formula  symmetry  theory  net spin moment [Bohr magnetons per atom]
ScCl3 (scandium(III) chloride)  #148  r2SCAN+rVV10  0.00
Sr2PbSe3  #71  r2SCAN+rVV10  0.00
CsCl-type YPd  -  DFT-r2SCAN  0.00
InAlSe3  R3m  r2SCAN+rVV10  0.00